rock salt CrC, under biaxial strain of +0.8% in the (110) plane / WC / magnetic moment 0.68 μB per atom
CsGaNH [P3m1] / r²SCAN / volume 16.5 Å³ per atom
La7GaO12 [P1] / GGA-PBEsol / volume 15.7 Å³ per atom
HfRh2Zn [Fm-3m] / PET-OMat-S (machine-learned potential) / lowest optical phonon at the zone centre (negative if imaginary) 160.0 cm⁻¹